{"compound": "rhombohedral Ca2Mg2Ni15", "space_group": "#166", "method": "r2SCAN + SOC", "orbital moments (spins along c, Ca) [μB]": -0.002, "orbital moments (spins along a, Ca) [μB]": -0.001}
{"compound": "tetragonal Mn6Zn2CN", "space_group": "#123", "method": "r2SCAN + SOC", "orbital moments (spins along c, Zn) [μB]": -0.002, "orbital moments (spins along a, Zn) [μB]": -0.001}
{"compound": "tetragonal FeNiCu", "space_group": "#129", "method": "r2SCAN + SOC", "orbital moments (spins along c, Fe) [μB]": 0.053, "orbital moments (spins along c, Cu) [μB]": 0.002, "orbital moments (spins along a, Fe) [μB]": 0.052, "orbital moments (spins along a, Cu) [μB]": 0.000}
{"compound": "Cr2Rh9Zn", "space_group": "P4/mmm", "method": "r2SCAN + SOC", "orbital moments (spins along c, Cr) [μB]": 0.018, "orbital moments (spins along a, Cr) [μB]": 0.014}